Calculated properties

Calculations on decomposition of adsorbed SiI2CH2CHCH2 to adsorbed CH2CHCH2 and adsorbed SiI2 on Co/Si-terminated CoSi2(110) with r2SCAN+rVV10//rev-vdW-DF2 (remark: the same calculation in rev-vdW-DF2 missed its lab check; no saddle, and the path may rise further) yield an energy of the highest point on the proposed path relative to the adsorbed reactant of 1.30 eV.